DFT results

Within HSE06@PBE, a (11-20)-oriented surface of sodium yttrium oxide (R-3m) (6.8-Å-thick slab) is found to have an ionization potential of 5.48 eV.
A neutral vacancy on the silicon sublattice (site 2 of 3) in VSi3C4 (P3m1) (32-atom supercell, referenced to the pure elements) was studied in r2SCAN meta-GGA (remark: doubtful: it includes the strain energy of another functional's geometry), where its E_f equals 6.13 eV.
The (10-10) surface of HfSi (P63/mmc) (15.9 Å film) was studied in MACE-MPA-0 (machine-learned potential), where its E_surf equals 1.38 J/m².
A (110)-oriented surface of Hg2K (Imma) (10.8-Å-thick slab) was studied in DFT (PBEsol), where its electron work function equals 2.83 eV.